TaCuSi₂ in P4/nmm was studied in DFT (r2SCAN), where its mean atoms-in-molecules (AIM) charge on Ta equals 1.03 e, its mean atoms-in-molecules (AIM) charge on Cu equals -0.20 e and its mean atoms-in-molecules (AIM) charge on Si equals -0.41 e.

LaGaAl₂ in Ama2 was studied in DFT (r2SCAN), where its mean atoms-in-molecules (AIM) charge on La equals 1.30 e, its mean atoms-in-molecules (AIM) charge on Ga equals -0.91 e and its mean atoms-in-molecules (AIM) charge on Al equals -0.20 e.

Within DFT (r2SCAN), ZrPdIn in P6̄2m is found to have a mean atoms-in-molecules (AIM) charge on Zr of 1.59 e, a mean atoms-in-molecules (AIM) charge on Pd of -1.45 e and a mean atoms-in-molecules (AIM) charge on In of -0.13 e.

VRhAs in P6̄2m was studied in DFT (r2SCAN), where its mean atoms-in-molecules (AIM) charge on V equals 1.17 e, its mean atoms-in-molecules (AIM) charge on Rh equals -0.56 e and its mean atoms-in-molecules (AIM) charge on As equals -0.61 e.

Within r²SCAN+rVV10, GeS in P3m1 is found to have a mean atoms-in-molecules (AIM) charge on Ge of 0.81 e and a mean atoms-in-molecules (AIM) charge on S of -0.81 e.

Within DFT (r2SCAN), Sc6Sb3As2Se in C2/m is found to have a mean atoms-in-molecules (AIM) charge on Sc of 1.62 e, a mean atoms-in-molecules (AIM) charge on Sb of -1.57 e, a mean atoms-in-molecules (AIM) charge on As of -1.78 e and a mean atoms-in-molecules (AIM) charge on Se of -1.45 e.

Within DFT (r2SCAN), MgCu₃Ga₃ in R3̄ is found to have a mean atoms-in-molecules (AIM) charge on Mg of 1.58 e, a mean atoms-in-molecules (AIM) charge on Cu of -0.51 e and a mean atoms-in-molecules (AIM) charge on Ga of -0.02 e.

Within DFT (r2SCAN), Y₂MgCo₂ in P4/mbm is found to have a mean atoms-in-molecules (AIM) charge on Y of 1.44 e, a mean atoms-in-molecules (AIM) charge on Mg of 0.84 e and a mean atoms-in-molecules (AIM) charge on Co of -1.86 e.